{"compound": "aqueous cleavage of the B-O bond of B(OH)2-OSi(OH)3 (a cluster model of borosilicate glass) by water (helped by acetic acid)", "system": "3 additional explicit water molecules, 1 M etchant, associative mechanism", "method": "ωB97M-V/SMD//B3LYP-D4", "remark": "this method missed its lab check", "ΔGRC relative to isolated reactants (T = 25 °C) [kJ mol⁻¹]": 7.2, "Gibbs energy of activation Δ‡G for TS1 measured from the isolated reactants (formation of the B-O bond, 25 °C) [kJ mol⁻¹]": 39.0, "relative Gibbs energy of intermediate 1 (adduct, 25 °C, separated reactants = 0) [kJ mol⁻¹]": 26.0, "Gibbs energy ΔG of the 2nd intermediate (addition complex) relative to the infinitely separated reactants at 25 °C [kJ mol⁻¹]": 45.1, "Gibbs energy ΔG of the B–O bond-breaking transition state TS3 at 25 °C referenced to infinitely separated reactants [kJ mol⁻¹]": 46.8, "G(product complex) − G(separated reactants) at 25 °C [kJ mol⁻¹]": 12.3}
{"compound": "amorphous In-Ga-Zn oxide (In:Ga:Zn = 3:1:2)", "system": "In atom (bonded to 6 O; 3.93 Å from the defect) at an O vacancy holding one H (charge -1; as H on metal; the missing O was bonded to 2 In and 1 Ga; nearest metals Ga at 1.8 Å, In at 2.2 Å, In at 2.4 Å, Ga at 3.4 Å and Zn at 3.5 Å)", "method": "r2SCAN", "remark": "not checked against measurements; a learned potential made the glass; it may ionize in a larger cell; metals trap two of the electrons, and in HSE06 such forms are almost never as stable as charge +1; without the cell's charged background, about 0.2 eV higher per unit of positive charge; with the core hole its sign may differ", "initial-state contribution to the In 1s binding energy shift from the average over In atoms in the defect-free film [eV]": -0.42, "initial-state In 1s core-level binding energy shift relative to the same atom in the defect-free structure [eV]": -0.05}
{"compound": "InGaZnO₄ (amorphous, low density, 4.75 g/cm³)", "system": "In atom (bonded to 5 O; 3.53 Å from the defect) at interstitial H (charge +1; as a hydroxyl; nearest metals In at 2.6 Å, In at 2.6 Å, Ga at 2.8 Å, Zn at 3.4 Å and In at 3.5 Å)", "method": "r2SCAN", "remark": "such values missed their lab check, which had only other elements; a learned potential made the glass", "quadrupole coupling constant C_Q of ¹¹⁵In [MHz]": -316, "η (EFG)": 0.85}
{"compound": "V_O defect in the interface region of a-SiO₂ on a-InGaZnO₄", "system": "depth in a-SiO₂ = 5.6 Å, relative to interface 1", "method": "r2SCAN", "remark": "one site in one model; one charge is only metastable; the same calculation in HSE06 missed its lab check", "ε(+2/+1) − E_VBM, a-InGaZnO₄ [eV]": 2.42, "ε(+1/0) − E_VBM, a-InGaZnO₄ [eV]": 2.85}
{"compound": "the gas-phase dissociative electron attachment e⁻ + MoCl5(SMe2) → MoCl4(SMe2) + Cl⁻", "method": "PBE0-D3(BJ)//ωB97X-D3(BJ)", "remark": "not checked against measurements", "thermochemical threshold at 0 K [eV]": -1.77}
{"compound": "single Hf atom on freestanding 1H-WS₂ monolayer with one S vacancy in the top S layer", "method": "rev-vdW-DF2 on r²SCAN+rVV10 geometries", "remark": "not checked against measurements", "through-layer migration barrier for an atom landing on the upper face, relative to its landing site [eV]": 6.41, "energy barrier for penetration through the sheet from below, measured from the landing site [eV]": 2.92}
{"compound": "CH₃CHO/Cu(111)", "method": "rev-vdW-DF2", "remark": "this method missed its lab check on binding energies", "Gibbs free energy change on adsorption (harmonic) at 200 °C and 10 Pa [eV]": 0.79, "Gibbs free energy change on adsorption (harmonic) at 300 °C and 10 Pa [eV]": 1.01, "Gibbs free energy change on adsorption (harmonic) at 400 °C and 10 Pa [eV]": 1.23}
{"compound": "a-SiO₂/(010) β-Ga₂O₃ heterostructure", "system": "Ga atom (bonded to 4 O at 1.83 to 1.85 Å; 5.4 Å into the β-Ga2O3 from the interface) in a stack", "method": "HSE06", "remark": "one small model of the interface", "Ga IAO charge (ground state) [e]": 1.15}
{"compound": "bare Ru(0001)", "system": "hexanethiol adsorbed, 1.01 nm² cell", "method": "r²SCAN+rVV10", "μ_cell(after adsorption) − μ_cell(before adsorption), positive for the positive end outward [e Å]": 0.80, "Δφ on adsorption [eV]": -1.45, "ZPE correction to E_ads [eV]": -0.03, "harmonic adsorption entropy at 250 °C and 1 bar [J/(mol K)]": -203}
{"compound": "aqueous conversion of [Ce(HSO4)(H2O)7]²⁺ (square antiprismatic, doublet, ligand bound by 1 sulfuryl O, protonated at sulfuryl O) to [Ce(HSO4)(H2O)8]²⁺ (tricapped trigonal prismatic, doublet, ligand bound by 1 sulfuryl O, protonated at sulfuryl O)", "system": "balanced by liquid water; ligand, in any protonation state: sulfate", "method": "ωB97M-V/SMD//B3LYP-D4 with no outer waters", "remark": "not checked against measurements", "standard Gibbs energy difference (products − reactants) at 25 °C [kJ mol⁻¹]": 0.5}
{"compound": "gas-phase dissociative ionization e⁻ + Sn(allyl)Me3 → SnMe3 + allyl⁺ + 2 e⁻", "method": "r²SCAN-D4//ωB97X-D3(BJ)", "remark": "not checked against measurements", "thermochemical threshold at 0 K [eV]": 10.32}
{"compound": "H₂ on pristine cubic (bixbyite) Y₂O₃(111)", "system": "undissociated, 0.52 molecules/nm²", "method": "r²SCAN+rVV10", "adsorption energy (negative if bound) [eV]": -0.17}
{"compound": "PSG with a cation fraction P/(P + Si) of 1/9 (model Si₃₂P₄O₇₄)", "system": "reaction P-O + HCl → P-Cl + H-O of one molecule with one P-O bond, attack at P 4-fold coordinated by O, leaving O linked to 1 P and 1 Si with a 143° bond angle, one 1.58 Å bond chosen for low product energy", "method": "PBE0-D3(BJ) on r²SCAN+rVV10 geometries", "remark": "not checked against measurements; the glass is a bond-switching model", "ΔE(free molecule + empty glass → pre-reaction complex) [eV]": -0.08}
{"compound": "the gas-phase dissociation Sn(acac) → Sn + acac", "system": "acac: acetylacetonato", "method": "ωB97M-V//ωB97X-D3(BJ)", "remark": "not checked against measurements; an atom's spin-orbit lowering may be too small", "bond dissociation energy at 0 K [eV]": 3.54}
{"compound": "polar orthorhombic (Pca21) HfO2 with Mg on 6.25% of the cation sites and Ta on 12.5% of the cation sites", "system": "stress-free, one quasi-random Hf26Ta4Mg2O64 cell, single domain, axis 1 the long one and 3 along the polarization as counted from fluorite", "method": "r²SCAN+rVV10", "remark": "not checked against measurements", "elastic stiffness coefficient c44 (Voigt notation) [GPa]": 92, "elastic stiffness coefficient c55 (Voigt notation) [GPa]": 90, "elastic stiffness coefficient c66 (Voigt notation) [GPa]": 132}
{"compound": "gas-phase dissociative electron attachment e⁻ + GaH2(OSiMe3) → GaH2⁻ + OSiMe3", "method": "PBE0-D3(BJ)//ωB97X-D3(BJ)", "remark": "not checked against measurements", "thermochemical threshold at 0 K [eV]": 3.45}
{"compound": "a-Al₂O₃ (7.2 OH/nm²)", "system": "reaction C3H7O* + H* → iPrOH at a full inhibitor layer of isopropanol (bound by iPrOH + OH* → C3H7O* + H2O; 3.6 per nm²), surface cell area 1.11 nm²", "method": "transition-state theory on rev-vdW-DF2//r²SCAN+rVV10", "remark": "r2SCAN+rVV10 missed its lab check on layers' densities and losses; one patch of a glass that a learned potential made; the slab has a lower form", "common logarithm of the net per-site reaction rate in s⁻¹ at 150 °C, competition from other reactions ignored": 2.0, "common logarithm of the net per-site reaction rate in s⁻¹ at 250 °C, competition from other reactions ignored": 4.9, "common logarithm of the net per-site reaction rate in s⁻¹ at 350 °C, competition from other reactions ignored": 6.6, "common logarithm of the net per-site reaction rate in s⁻¹ at 450 °C, competition from other reactions ignored": 7.5}
{"compound": "decomposition of surface-bound Ta(CO)₂ to surface-bound Ta(CO) and CO on aluminum-terminated Al₃Ta(110)", "method": "RPBE//rev-vdW-DF2", "activation barrier relative to the adsorbed reactant [eV]": 1.44}
{"compound": "gas-phase dissociative ionization e⁻ + Si(OMe)3(OtBu) → Si(OMe)2(OtBu) + OCH3⁺ (rearranged) + 2 e⁻", "method": "PBE0-D3(BJ)//ωB97X-D3(BJ)", "remark": "not checked against measurements", "thermochemical threshold at 0 K [eV]": 12.39}
{"compound": "Mo", "space_group": "Im-3m", "system": "jump of one solute Zn atom into a neighboring Mo vacancy, migration path of 2.73 Å, initial-to-final site vector (0.5, 0.5, 0.5) in crystal coordinates", "method": "RPBE + a wind-force scattering model", "remark": "the same calculation in r2SCAN missed its lab check; the calculated sign isn't robust; its sign is often wrong in transition metals", "wind effective charge–resistivity product K for current along the hop direction (negative if the atom is pushed with the electrons) [uOhm cm]": 11}
{"compound": "H₃PO₄-mediated Y–O bond scission in the Y₂O₃ model cluster YCl₂(H₂O)-OY(OH)₂(H₂O) in water", "system": "3 additional explicit water molecules, 1 M etchant, pathway in which the metal first binds the incoming group", "method": "LC-ωPBE-D3(BJ)/SMD//B3LYP-D4", "remark": "this method missed its lab check; the metal has fewer neighbors than in many solids, so may react far more easily than its film; the metal may hold too few waters; ωB97M-V's barriers on metals are below measured ones; forms with a further bridge, which can be much lower, were left out", "Gibbs free energy barrier at 25 °C (largest rise from the reactants or any preceding minimum) [kJ mol⁻¹]": 45.7, "lg(k/s⁻¹) per bond from Eyring theory at 25 °C and c(etchant) = 1 mol/L": 4.8}
{"compound": "LiF(100) slab", "system": "reaction LiCl* → Li vacancy + LiCl(g) at a top Li atom (originally bonded to 5 F), 1.18 nm² supercell", "method": "RPBE//r²SCAN+rVV10", "remark": "not checked against measurements", "E_des of the etch product [eV]": 2.49}
{"compound": "Cu₂O(100) surface bearing 5.6 bridging OH groups per nm², representing the native oxide of copper", "system": "reaction O-H* + CoCp2 → O-Co(C5H5)* + CpH (CoCp2 = bis(cyclopentadienyl)cobalt), supercell area 1.43 nm², p_gas = 10 Pa", "method": "transition-state theory on optB88-vdW//r²SCAN+rVV10", "remark": "r2SCAN+rVV10 missed its lab check on sticking probabilities; a spin crossing wasn't calculated", "Arrhenius parameter Ea for the rate constant from the adsorbed state at 250 °C [eV]": 1.15, "log10 of the first-order rate constant for reaction of the adsorbed species, in s⁻¹, at 250 °C": 0.5, "lg(k_rev/s⁻¹), T = 250 °C": 8.1, "log10 of the reactive uptake coefficient at 250 °C": -9.6}
{"compound": "bare Si(100), with buckled dimers (p(2×2))", "system": "C atom (in C2H5S; bonded to 2 H, C and S) of reacted EtSH (split into C2H5S (on Si) and H (on Si)), coverage 0.85 per nm²", "method": "r²SCAN+rVV10", "remark": "other products may be lower", "bonded C–H distance [angstrom]": 1.09, "r(C-C) [angstrom]": 1.52, "bonded C–S distance [angstrom]": 1.84, "height h above the top non-H atom of the adsorbate-free slab [angstrom]": 2.3}
{"compound": "clean Ge(001)-(2×1) surface", "system": "reaction SiHCl3(g) → SiHCl2* + Cl* (dissociative adsorption; the two halves go to the two atoms of one dimer) at whichever two nearby dimer atoms give the lowest path (bare Ge and bare Ge), 2.56 nm² supercell", "method": "r²SCAN+rVV10", "transition-state interatomic distance of the Si–Ge bond made in the reaction [angstrom]": 2.74, "transition-state interatomic distance of the Cl–Ge bond made in the reaction [angstrom]": 2.56, "TS bond length of the Si–Cl bond that is cleaved [angstrom]": 2.18, "lower bound on the imaginary frequency of the transition state [1/cm]": 42}
{"compound": "the reaction CH2C(CH)CH2* → CH2CCH2* + CH* on Si-terminated tetragonal WSi2(112)", "method": "optB88-vdW//rev-vdW-DF2", "remark": "the same calculation in rev-vdW-DF2 missed its lab check; the barrier may be too low, as DFT didn't follow the whole path", "activation barrier relative to the adsorbed reactant [eV]": 1.44}
{"compound": "Y/Ga co-doped ZrO₂ (6.25/6.25 cat.%, antipolar o-phase, Pbca) with 3.12% of its O sites vacant for charge balance", "system": "zero external stress, random alloy modelled by one Zr₂₈Y₂Ga₂O₆₂ SQS", "method": "r²SCAN+rVV10", "effective coordination of Y atoms": 6.7, "average bond distance of Y to its bonded neighbors [angstrom]": 2.283, "effective coordination of Zr atoms": 6.6, "average bond distance of Zr to its bonded neighbors [angstrom]": 2.141, "effective coordination of Ga atoms": 5.4, "average bond distance of Ga to its bonded neighbors [angstrom]": 1.990}
{"compound": "amorphous In-Zn oxide (In:Zn = 1:1)", "system": "O atom (bonded to 4 Zn; 2.95 Å from the defect) at interstitial H (charge -1; as H on metal; nearest metals Zn at 1.7 Å, In at 1.8 Å, In at 3.1 Å, Zn at 3.1 Å and In at 3.3 Å)", "method": "r2SCAN", "remark": "not checked against measurements; a learned potential made the glass; usually not the lowest form at this charge; includes a lasting rearrangement of the glass; without the cell's charged background, about 0.2 eV higher per unit of positive charge; with the core hole its sign may differ", "initial-state contribution to the O 1s binding energy shift from the average over O atoms in the defect-free film [eV]": 0.34, "initial-state O 1s core-level binding energy shift relative to the same atom in the defect-free structure [eV]": -0.04}
{"compound": "Rh", "space_group": "Fm-3m", "system": "vacancy of Rh", "method": "PBEsol", "remark": "this method missed its lab check", "defect relaxation volume [Å3]": -4.8, "slope of the defect formation energy versus biaxial strain in the (111) plane (tensile positive) [meV/%]": 130, "formation energy change per unit tensile strain under [100] uniaxial stress [meV/%]": 34}
{"compound": "Hf(N(CH₃)₂)(NH) adsorbed on Hf/N-terminated HfN(100)", "method": "optB88-vdW//rev-vdW-DF2", "remark": "the same calculation in rev-vdW-DF2 missed its lab check; the program warned about an electronic state", "formation energy ΔEf with respect to solid hafnium and gaseous CH₄, NH₃ and H₂ [eV]": -0.82}
{"compound": "elementary step SiHCH₃* → SiCH₃* + H* on Si-terminated MoSi₂(10-11) (hexagonal phase)", "method": "optB88-vdW//rev-vdW-DF2", "remark": "the same calculation in rev-vdW-DF2 missed its lab check; no saddle was found on the path", "proposed-path barrier height above the adsorbed initial state [eV]": 0.02}
{"compound": "InP", "space_group": "F-43m", "system": "under a constant hydrostatic pressure of 8 GPa, in tension along [100], other stresses relaxed, stress and strain counted from the hydrostatic state", "method": "r2SCAN", "remark": "past the first instability in r2SCAN", "lowest phonon frequency at 20% tensile strain (small-supercell wavevectors, translational modes excluded, negative if imaginary) [THz]": 1.55, "lowest phonon frequency at 30% tensile strain (small-supercell wavevectors, translational modes excluded, negative if imaginary) [THz]": 0.50}